Computed values

With AM05, we obtain for Rb<sub>2</sub>Pb<sub>2</sub>AsBi (P3m1, trigonal) an energy at which optical absorption first reaches 10 per micrometre of 1.042 eV, a reflectivity at 589 nm of 39.19 %, a n(589 nm) of 3.510, an imaginary part of the refractive index at 589 nm of 1.659, a n(193 nm) of 0.778 and an imaginary part of the refractive index at 193 nm of 1.425.